First-principles data

Within HSE06, Li2O (space group Fm-3m) (+3% uniaxial strain along [001]) is found to have a theoretical lowest direct band-gap energy E_dir of 6.954 eV, an energy difference ΔE with respect to the unstrained lattice of 4.724 meV atom⁻¹ and a tension-positive uniaxial stress of 6.322 GPa.